1. (10-10) AlHfPt surface in P-62m, thickness t = 18.4 Å: MACE-MPA-0 (machine-learned potential) E_surf 1.89 J/m²
2. (11-20) CoCu4Ni surface in R-3m, thickness t = 5.7 Å: SevenNet-l3i5 (machine-learned potential) E_surf 1.21 J/m²
3. (110) Ag4Sc5Zn surface in P4/mmm, thickness t = 4.8 Å: HSE06 (remark: doubtful: it includes the strain energy of another functional's geometry) E_surf 1.28 J/m²
4. (11-20) HInKSb surface in R3m, thickness t = 13.6 Å: HISS (remark: doubtful: it includes the strain energy of another functional's geometry) E_surf 0.42 J/m²